When tetragonal YbRh2Si2 in I4/mmm, No. 139 is calculated with DFT-r2SCAN, the C11 is 257 GPa, the C12 is 117 GPa, the C13 is 84.6 GPa, the C33 is 243 GPa, the C44 is 86.1 GPa and the C66 is 128 GPa.
We ran DFT-HSE06 on FeIrTe4 in P21/c and found that its calculated band gap is 0.00 eV.